Computed values

LiNiPO4 (space group Pnma) was studied in PBE, where its enthalpy of formation equals -1.85 eV atom⁻¹.
C15 Co2Ta was studied in AM05, where its enthalpy of formation equals -0.27 eV atom⁻¹.
HoPt3 (space group Pm-3m, no. 221) was studied in LDA, where its enthalpy of formation equals -1.08 eV atom⁻¹.
AgCl6Cs2Sb double perovskite (space group Fm-3m, no. 225) was studied in vdW-DF-cx, where its enthalpy of formation equals -1.45 eV atom⁻¹.